SevenNet-0+D3(BJ) (machine-learned potential) gives bulk Janus 3R-MoSSe (under biaxial strain of +2% in the (0001) plane, other dimensions fixed) an energy relative to the unstrained cell of 10.95 meV/atom and a mean in-plane stress, positive in tension of 4.566 GPa.

PET-MAD-S 1.6 (machine-learned potential) predicts that RbOs2O6 (space group Fd-3m) (+3% strain along the [001] axis, no transverse cell relaxation) has an energy relative to the unstrained cell of 8.478 meV/atom and a uniaxial stress, positive in tension of 6.108 GPa.